DFT results

When intact adsorbed benzaldehyde on SiO2 (amorphous, dried, strained and exposed Si, free OH: 1.4/nm²) (0.69 nm⁻² coverage) is calculated with r2SCAN on r2SCAN+rVV10 geometries (remark: one small patch, and a learned potential made the glass; the surface is metastable, as it has a lower form; at best metastable, as a reacted form is lower), the ΔVL on adsorption with respect to the adsorbate-free substrate is -0.93 eV.
We ran LDA on r2SCAN geometries on the (10-11) CTB in hexagonal elemental ruthenium (Ru) (P6_3/mmc, hexagonal) (remark: not checked against measurements) and found that its planar fault energy is 640 mJ/m².
When the gas-phase ion-pair formation e⁻ + CF3CH=CHF → CF3CHCF⁺ (rearranged) + H⁻ + e⁻ (parent molecule: (E)-1,3,3,3-tetrafluoropropene) is calculated with r2SCAN-D4//ωB97X-D3(BJ) (remark: not checked against measurements), the 0 K thermochemical threshold energy is 10.80 eV.
We ran PBEsol + non-self-consistent spin-orbit coupling on rescaled r2SCAN geometries on a free-standing (11-20) slab, 0.73 nm thick, of hexagonal tungsten monocarbide (WC) (P-6m2, hexagonal) (number of atomic layers N = 5) (remark: functionals differ widely on its moments) and found that its g(EF), electronic density of states per atom at the Fermi level is 0.453 states/(eV atom).
We ran rev-vdW-DF2 on Ir(111) with adsorbed CH3CH(CH3)OH (remark: this method missed its lab check) and found that its E_ads (negative if bound) is -0.86 eV and its formation energy w.r.t. CH4(g) + H2O(g) + H2(g) is 1.27 eV.
We ran PBE0-D3(BJ) on gaseous PH and found that its permanent dipole moment is 0.44 D, its HOMO level is -7.40 eV, its computed H-L gap is 4.52 eV, its ZPVE is 14.2 kJ mol⁻¹, its molar entropy under standard conditions of pressure, 298 K is 196 J/(mol K) and its strongest IR band position (harmonic) is 2372 cm^-1.
When the gas-phase reaction RhCp(chd) + NH3 → Rh(NH2)(chd) + CpH (chd: 1,3-cyclohexadiene) is calculated with PBE0-D3(BJ) (remark: not checked against measurements), the enthalpy of reaction at 298 K is 198.4 kJ mol⁻¹ and the entropy of reaction at 298 K and 1 bar is 37 J/(mol K).
We ran B2GP-PLYP-D3(BJ)//ωB97X-D3(BJ) on the electron-induced heterolytic cleavage MoO2ClBr → MoO2Br⁺ + Cl⁻ in the gas phase (remark: not checked against measurements) and found that its 0 K thermochemical threshold energy is 9.77 eV.
When an O atom (neighbours Ga at 1.84 Å (which has 4 O), Ga at 1.88 Å (3 O), In at 2.07 Å (5 O); 2.97 Å from the defect) at an O vacancy (charge 0; the missing O was bonded to 1 In, 1 Ga and 1 Zn; nearest metals Ga at 1.5 Å, Zn at 1.7 Å, In at 2.3 Å, Zn at 3.0 Å and Zn at 3.2 Å) in amorphous InGaZnO4 of low density (5.24 g/cm³) is calculated with DFT (r2SCAN) (remark: not checked against measurements; a learned potential made the glass; the structure isn't a minimum in HSE06; with the core hole its sign may differ), the initial-state chemical shift of the O 1s binding energy from its mean in the defect-free film is 0.38 eV and the initial-state O 1s core-level binding energy shift relative to the same atom in the defect-free structure is -0.29 eV.
We ran r2SCAN+rVV10 on a Si atom (in Cl5Si2; bonded to 3 Cl and Si) of reacted Si2Cl6 (split into Cl5Si2 (on Cu) and Cl (on Cu)) on clean Cu(111) (1.14 nm⁻² coverage) (remark: other products may be lower) and found that its smallest bond length d(Si–Cl) is 2.04 angstrom, its length of the longest silicon–chlorine bond is 2.08 angstrom, its silicon–silicon bond length is 2.37 angstrom and its perpendicular height above the outermost heavy atom of the adsorbate-free substrate is 3.2 angstrom.
When the germanium–vacancy complex (GeAl–VO) in corundum (aluminium oxide) (charge +1, atom: Ge with 5 O at 1.91 to 2.43 Å, part of the defect) is calculated with HSE06 ΔSCF on r2SCAN geometries (remark: such values missed their lab check), the Ge 2p XPS chemical shift vs. Ge on the Al site (q = +1) is -0.93 eV.
When Al/Co-terminated CoAl(110) with adsorbed CNH2 is calculated with rev-vdW-DF2, the shortest interfacial C–Co bond, adsorbate C to surface Co is 1.84 angstrom, the shortest interfacial C–Al bond, adsorbate C to surface Al is 2.44 angstrom, the r(C–N) within the adsorbate is 1.34 angstrom and the r(N–H) within the adsorbate is 1.02 angstrom.
We ran r2SCAN-D4/SMD//B3LYP-D4 on the aqueous-phase germanium–silicon bond oxidation of Ge(SiH3)(OH)2-SiH3 (a model cluster for SiGe) with H2O2 as the oxidizing agent and H3O⁺ present (3 extra explicit H2O, preassociated etchant at 1 mol/L, multistep oxidation) (remark: this method missed its lab check; in ωB97M-V/SMD it lies below a neighboring minimum, so is no barrier from that side) and found that its free energy of activation from the separated reactants to the first transition state at 25 °C (Si–O bond formation with 2 hydrogen transfers) is 56.3 kJ mol⁻¹.
We ran DFT (r2SCAN) on an O atom (bonded to 1 In, 1 Ga and 1 Zn; 2.81 Å from the defect) at an O vacancy holding one H (charge -1; as H on metal; the missing O was bonded to 2 Ga and 1 Zn; nearest metals Ga at 1.8 Å, Zn at 1.9 Å, Ga at 2.7 Å, Ga at 3.1 Å and Ga at 3.4 Å) in amorphous mixed oxide of indium, gallium and zinc in the atomic proportions 1:1:4 (remark: such values missed their lab check; a learned potential made the glass; it may ionize in a larger cell; metals trap two of the electrons, and in HSE06 such forms are almost never as stable as charge +1) and found that its NQCC C_Q for ¹⁷O is -3.04 MHz and its electric field gradient asymmetry parameter is 0.54.
When randomly placed Pd vacancies in PdAl (P213) (6.2 per 100 lattice sites, or 12% of the Pd sites) is calculated with DFT (PBEsol), the root-mean-square displacement of atoms from their ideal lattice positions is 0.05 angstrom and the largest principal strain against the perfect crystal at equal volume (in any cell, uncertain by up to 2 points) is 0.2 %.
When interstitial oxygen at the asymmetric 35.4° Σ27 grain boundary (1 -4 1)/(-11 -4 5) in face-centred cubic rhodium (MLIP stability rank 3/146 (rank 1 most stable), solute coverage 1.09 atoms/nm²) is calculated with RPBE (remark: not checked against measurements), the E_seg relative to the most stable site in bulk Rh (negative if bound) is -1.97 eV.
When one He atom in vitreous Zr2Al2O7 (diffusion bottleneck of a single cell, in an Al3Zr1O4 ring, centered 1.66 Å from the closest atom of the guest-free glass, closest contact d(He–O) = 1.97 Å) is calculated with r2SCAN on r2SCAN+rVV10 geometries (remark: not checked against measurements; a learned potential made the glass), the activation energy for permeation, from the gas phase to the top of the easiest path through the glass is 2.01 eV and the bottleneck energy of the easiest diffusion path through the glass, relative to the most stable site is 1.79 eV.
We ran PBEsol ΔSCF on r2SCAN+rVV10 geometries on a C atom (bonded to H and 2 N, and to Mo of the surface) of intact adsorbed imidazole on bare Mo(110) (coverage 0.89 per nm²) (remark: its lab check passed, but had no case like this) and found that its C 1s core-level binding energy relative to EF (calibrated against one experimental peak) is 285.33 eV.
When the reaction N-H* + HfCp2Me2 → N-Hf(C5H5)Me2* + CpH (HfCp2Me2 = bis(cyclopentadienyl)dimethylhafnium) on a-Si3N4 surface bearing 4.3 NH2 groups and 4.3 NH groups per nm² (A = 1.16 nm², P = 10 Pa) is calculated with transition-state theory on HSE06-D3(BJ)//r2SCAN+rVV10 (remark: r2SCAN+rVV10 missed its lab check on sticking probabilities; an approximate top, which may be no true saddle; its edge-sharing tetrahedra may be unusually reactive; one patch of a glass that a learned potential made; the slab has a lower form; with estimated vibrations), the base-10 logarithm of the per-site net rate in s⁻¹ at 150 °C, assuming no competing reactions is -13.0, the base-10 logarithm of the per-site net rate in s⁻¹ at 250 °C, assuming no competing reactions is -10.9, the base-10 logarithm of the per-site net rate in s⁻¹ at 350 °C, assuming no competing reactions is -9.4 and the base-10 logarithm of the per-site net rate in s⁻¹ at 450 °C, assuming no competing reactions is -8.4.
We ran DFT (r2SCAN) on an O atom (neighbours Zn at 2.04 Å (which has 4 O), In at 2.09 Å (4 O), In at 2.21 Å (6 O), In at 2.26 Å (6 O); 3.61 Å from the defect) at an O vacancy (charge +1; the missing O was bonded to 2 In and 1 Zn; nearest metals In at 2.0 Å, Zn at 2.1 Å, In at 2.2 Å, In at 3.1 Å and In at 3.3 Å) in amorphous InZnO_x (In/Zn = 1/1) (remark: a learned potential made the glass; it may ionize in a larger cell; this form is never the stable one in HSE06) and found that its s-orbital spin population in the atom's PAW sphere is 0.003 electrons and its p-projected spin density integrated over the atomic PAW sphere is 0.036 electrons.
When the etch step (*Ge)2(*SiH)SiH + H(g) → (*Ge)(*SiH)SiH2 + *Ge• (H• breaking the Si-Ge back bond, from the Si side; Ge in place of two of the site's Si neighbours) on Si(100) 2×1 with both atoms of every dimer bearing one H (1.18 nm² supercell) is calculated with r2SCAN+rVV10, the product-state length of the new Si-H bond is 1.50 angstrom.
When the tin–vacancy complex (SnHf–VO) in monoclinic hafnium dioxide (P2_1/c, monoclinic) (charge -1, spin 1/2, on the O site with 3 Hf at a mean 2.08 Å, about C1 symmetry, nucleus: O with 3 Hf at 2.09 to 2.14 Å and 1 Sn at 2.44 Å, 2.44 Å from the atom with the most spin) is calculated with hybrid DFT (HSE06), the isotropic part of the ¹⁷O hyperfine tensor is -63.2 MHz, the uniaxial hyperfine constant b of the oxygen-17 nucleus (A∥ = a + 2b) is -6.63 MHz, the ¹⁷O quadrupole coupling constant is 0.43 MHz, the asymmetry parameter η is 0.60, the Voronoi atomic spin population ρ is 0.058 electrons and the s-orbital spin population in the atom's PAW sphere is 0.007 electrons.
We ran r2SCAN-D4//ωB97X-D3(BJ) on the gas-phase dissociative ionization e⁻ + Ni(CO)2(NCMe) → Ni(CO)(NCMe) + CO⁺ + 2 e⁻ (NCMe: acetonitrile) (remark: not checked against measurements) and found that its 0 K thermochemical threshold energy is 15.43 eV.
We ran rev-vdW-DF2 on MoO2Cl2(ads) → MoOCl2(ads) + O(ads) on Si-terminated Mo3Si(110) (remark: this method puts whole depositions too far uphill) and found that its surface reaction energy ΔE, each adsorbate in its own cell is 0.03 eV.